{"formula": "Pb6S3SeTe2", "sg": "C2/m", "case": "(100) surface, 6.6 Å film", "xc": "GGA-PBE", "specific surface energy [J m-2]": 0.42}
{"formula": "(100)-oriented monoclinic aluminum orthoniobate surface", "case": "5.8 Å thick layer", "xc": "GGA-PBEsol", "specific surface energy [J m-2]": 0.69}
{"formula": "(10-10)-oriented trigonal Al6NiCo2Ru3 surface", "sg": "No. 164", "case": "3.6 Å thick layer", "xc": "GGA-PBEsol", "specific surface energy [J m-2]": 2.78}
{"formula": "(010)-oriented monoclinic Ti2N2O surface", "sg": "No. 9", "case": "10.3 Å thick layer", "xc": "GGA-PBE", "specific surface energy [J m-2]": 1.10}
{"formula": "(10-10)-oriented hexagonal ZnMg2 surface", "sg": "No. 189", "case": "13.9 Å thick layer", "xc": "WC", "remark": "doubtful: it includes the strain energy of another functional's geometry", "specific surface energy [J m-2]": 0.91}
{"formula": "(11-20)-oriented rhombohedral Pb2SSe surface", "sg": "No. 166", "case": "4.3 Å thick layer", "xc": "GGA-PBE", "specific surface energy [J m-2]": 0.18}
{"formula": "rhombohedral digallium trisulfide (Ga2S3)", "sg": "No. 167", "case": "(11-20) facet, 6.2 Å thick layer", "xc": "GGA-PBE", "specific surface energy [J m-2]": 0.22}
{"formula": "(001)-oriented orthorhombic MoW surface", "sg": "No. 74", "case": "13.3 Å thick layer", "xc": "LDA (VWN)", "remark": "doubtful: it includes the strain energy of another functional's geometry", "specific surface energy [J m-2]": 3.44}
{"formula": "(111)-oriented face-centered cubic cobalt metal surface", "case": "6.1 Å thick layer", "xc": "GGA-PBE", "specific surface energy [J m-2]": 2.13, "expt.": "Co (Fm-3m): mean surface energy 2.282 J/m² (high temperature, near melting point)"}
{"formula": "(11-20)-oriented rhombohedral AlIn4P3As2 surface", "sg": "No. 160", "case": "8.2 Å thick layer", "xc": "DFT-LDA", "specific surface energy [J m-2]": 0.71}
{"formula": "(110)-oriented cubic AuLa surface", "sg": "No. 221", "case": "15.8 Å thick layer", "xc": "GGA-PBEsol", "specific surface energy [J m-2]": 0.79}
{"formula": "NbSiC2", "sg": "R3m", "case": "(11-20) surface, 9.6 Å film", "xc": "PET-OMAD-S (machine-learned potential)", "specific surface energy [J m-2]": 1.95}
{"formula": "tetragonal niobium monohydride (NbH)", "sg": "No. 139", "case": "(001) facet, 7.9 Å thick layer", "xc": "PET-MAD-S 1.6 (machine-learned potential)", "specific surface energy [J m-2]": 2.61}
{"formula": "Ta2O5", "sg": "Pmmn", "case": "(010) surface, 19.5 Å film", "xc": "vdW-DF-C09", "remark": "doubtful: it includes the strain energy of another functional's geometry", "specific surface energy [J m-2]": 0.98}
{"formula": "(010)-oriented orthorhombic Mn3S2Se surface", "sg": "No. 71", "case": "7.3 Å thick layer", "xc": "DFT-LDA", "specific surface energy [J m-2]": 0.61}
{"formula": "PbSnO2", "sg": "R3m", "case": "(11-20) surface, 7.6 Å film", "xc": "GGA-PBE", "specific surface energy [J m-2]": -0.16}